When the gas-phase reaction SiH3(nPr) → SiH4 + propene is calculated with transition-state theory on ωB97M-V//PBE0-D3(BJ) (remark: not checked against measurements), the log10 of the HPL rate constant k∞ in s⁻¹ at 200 °C is -21.9, the log10 of the HPL rate constant k∞ in s⁻¹ at 300 °C is -15.8 and the log10 of the HPL rate constant k∞ in s⁻¹ at 400 °C is -11.5. We ran HISS + transition-state theory with r2SCAN prefactors on missing oxygen atom in amorphous In-Zn oxide with an In-to-Zn atomic ratio of 1:5 (150-atom supercell, sample 5) (remark: a learned potential made the glass; not checked against measurements; the highest saddle's energy is only estimated) and found that its base-10 logarithm of the defect diffusivity in cm²/s at 100 °C, Fermi energy at the conduction band edge, with trapping at charge 0 is -26.6, its base-10 logarithm of the defect diffusivity in cm²/s at 200 °C, Fermi energy at the conduction band edge, with trapping at charge 0 is -20.9, its base-10 logarithm of the defect diffusivity in cm²/s at 300 °C, Fermi energy at the conduction band edge, with trapping at charge 0 is -17.2 and its base-10 logarithm of the defect diffusivity in cm²/s at 400 °C, Fermi energy at the conduction band edge, with trapping at charge 0 is -14.6. We ran rev-vdW-DF2 on an ordered monolayer of the thiol C4H10S (R-SH → RS* + H*, R = butyl, H* on a surface anion) on bare wurtzite ZnO(10-10) (coverage 3.98 molecules nm⁻², 2 per surface cell) (remark: this kind of calculation missed its lab check; such changes were mostly too negative) and found that its work function shift relative to the uncoated surface, from the vacuum potential step in the absence of band bending is -0.70 eV. We ran B2GP-PLYP-D3(BJ)//ωB97X-D3(BJ) on the gas-phase dissociation Rh(C5Me5) → Rh + C5Me5 (remark: not checked against measurements; a ground state's spin is unsure; an atom's spin-orbit lowering may be too small) and found that its bond strength (BDE, 0 K) is 3.11 eV.